Crystal	Symmetry	Theory	Theoretical band-gap energy [eV]
Na2Cu(OH)4	Pna2_1	HSE06	4.12
Na2LiAu3	P63/mmc	HSE06	0.00
SrEuSi2N4	I-4	r2SCAN	1.26
C19H13BrO	P-1	HSE06	2.99
MgAl2O4	Imma	r2SCAN	5.65
BaCa2PbCl8	P2/m	HSE06	5.33
K2FeCl5·H2O	Pnma	HSE06	3.20
Mg3MnS4	P2/c	r2SCAN	2.71
Sc5SbAs4	I4/m	HSE06	0.00
La3RhGe2	Pnma	r2SCAN	0.00
Cs2AuZnO	P2_1/m	HSE06	0.00
Sr4Fe3RuO12	P4/mmm	r2SCAN+U	0.00
InSnAsSe	P3m1	HSE06	0.53
RbBaAsSe4	P21/m	HSE06	1.79
Sc3GaTe6	Cmc2_1	HSE06	1.05
Ba2AgAuSb2	P-6m2	HSE06	0.00